MACE-MPA-0 (machine-learned potential) gives AgLa2Si (Pmmm) (remark: doubtful: it relaxed to a cell whose proportions differ from the given one's by over 8%) a G_VRH of 11.12 GPa, a Young's modulus (Voigt–Reuss–Hill average) of 31.10 GPa, a C11 of 58.88 GPa, a C12 of 52.18 GPa, a C13 of 45.43 GPa and a C33 of 56.24 GPa.
SevenNet-0 (machine-learned potential) predicts that PbCd5Te6 (R3) has a G_VRH of 7.80 GPa, a Young's modulus (Voigt–Reuss–Hill average) of 21.71 GPa, a C11 of 43.54 GPa, a C12 of 28.82 GPa, a C13 of 26.19 GPa and a C33 of 50.02 GPa.
DFT-PBEsol gives Sr2Ba2AsSbCl2 (P2/m) a G_VRH of 15.28 GPa, a Young's modulus (Voigt–Reuss–Hill average) of 38.36 GPa, a Poisson's ratio νH in the Hill approximation of 0.255, an aggregate compressional wave velocity VP of 3.287 km s⁻¹ and a polycrystalline transverse sound velocity of 1.885 km s⁻¹.
DFT-PBEsol predicts that SrBa4N2S2 (C2/m) has a G_VRH of 15.92 GPa, a Young's modulus (Voigt–Reuss–Hill average) of 42.06 GPa, an ω_max(Γ) of the simulation cell of 347.2 1/cm, an enthalpy of mixing ΔH_mix from the C2/m end members Sr5N2S2 and Ba5N2S2 of 7.852 meV per atom, a Poisson's ratio νH in the Hill approximation of 0.321 and an aggregate compressional wave velocity VP of 3.536 km s⁻¹.
BEEF-vdW predicts that Ta3Ni (Pm-3n) has a G_VRH of 95.90 GPa, a Young's modulus (Voigt–Reuss–Hill average) of 248.2 GPa, a C11 of 406.1 GPa, a C12 of 98.29 GPa, a C44 of 69.20 GPa and an ω_max(Γ) of the simulation cell of 266.6 1/cm.
PET-OMAD-S (machine-learned potential) gives ZrHf3H8 (I4/mmm) a G_VRH of 28.36 GPa, a Young's modulus (Voigt–Reuss–Hill average) of 80.14 GPa, a C11 of 186.0 GPa, a C12 of 149.4 GPa, a C13 of 137.4 GPa and a C33 of 168.5 GPa.
PET-OMAD-S (machine-learned potential) predicts that CdZnO2 (P-4m2) has a G_VRH of 26.31 GPa, a Young's modulus (Voigt–Reuss–Hill average) of 73.61 GPa, a C11 of 168.3 GPa, a C12 of 78.90 GPa, a C13 of 113.7 GPa and a C33 of 147.8 GPa.
SevenNet-0+D3(BJ) (machine-learned potential) gives Al2Au2Se3Te (C2) (remark: doubtful: it relaxed to a cell whose proportions differ from the given one's by over 8%) a G_VRH of 12.99 GPa, a Young's modulus (Voigt–Reuss–Hill average) of 35.99 GPa, a Poisson's ratio νH in the Hill approximation of 0.385, an aggregate compressional wave velocity VP of 3.147 km s⁻¹, a polycrystalline transverse sound velocity of 1.360 km s⁻¹ and a ΘD (elastic) of 158.6 K.
PET-OMat-S (machine-learned potential) gives CuLaY2 (P4mm) a G_VRH of 18.77 GPa, a Young's modulus (Voigt–Reuss–Hill average) of 48.81 GPa, a C11 of 69.28 GPa, a C12 of 25.29 GPa, a C13 of 32.83 GPa and a C33 of 48.53 GPa.
PET-OMAD-S (machine-learned potential) predicts that CaPbSn2Te4 (P2/m) has a G_VRH of 22.08 GPa, a Young's modulus (Voigt–Reuss–Hill average) of 56.03 GPa, a Poisson's ratio νH in the Hill approximation of 0.269, an aggregate compressional wave velocity VP of 3.293 km s⁻¹, a polycrystalline transverse sound velocity of 1.851 km s⁻¹ and a ΘD (elastic) of 193.0 K.
PET-OMAD-S (machine-learned potential) predicts that SnPt4Ti4Si3 (I-42m) has a G_VRH of 67.58 GPa, a Young's modulus (Voigt–Reuss–Hill average) of 178.0 GPa, a C11 of 227.9 GPa, a C12 of 127.3 GPa, a C13 of 128.9 GPa and a C33 of 229.3 GPa.
DFT-PBEsol predicts that CuSbTe (Pnma) has a G_VRH of 20.28 GPa, a Young's modulus (Voigt–Reuss–Hill average) of 53.93 GPa, a Poisson's ratio νH in the Hill approximation of 0.330, an aggregate compressional wave velocity VP of 3.572 km s⁻¹, a polycrystalline transverse sound velocity of 1.801 km s⁻¹ and a ΘD (elastic) of 198.7 K.